Calculated properties

monoclinic KSr2SbTe4 (C2/m) by r2SCAN+rVV10 => calculated density 4.92 g cm⁻³, atomisation energy per atom 3.45 eV atom⁻¹
tetragonal LaCuOI2 (P4/nmm) by r2SCAN+D4 => calculated density 5.85 g cm⁻³, energy above the convex hull of competing phases 15 meV/atom
YMgPd2 (Fm-3m) by r²SCAN => enthalpy of formation -0.79 eV atom⁻¹
delafossite copper scandium oxide (R-3m), temperature: 300, bands: hse06, carriers: holes, doping: 19 by perturbation theory (r2SCAN) => high-frequency dielectric constant ε_∞ used in the AMSET calculation 5.5
Zr2Se3 (C2/c) by r²SCAN => photon-energy span of the hyperbolic band 0.33 eV, chroma C* 6, lightness L* 54, a* (+ red, − green) 3, colour coordinate b* -6, lowest of the three principal plasma energies 2.41 eV
ScN6 (P63/m) by r²SCAN => mean atomic volume 14.6 A^3/atom
orthorhombic TlLaCdSe3 (Cmcm) by r²SCAN => mean atomic volume 30.8 A^3/atom
orthorhombic TbFeC2 (Amm2) by r2SCAN, at 300 K with vibrations => equilibrium volume at 300 K (r2SCAN + phonons) 12.64 A^3/atom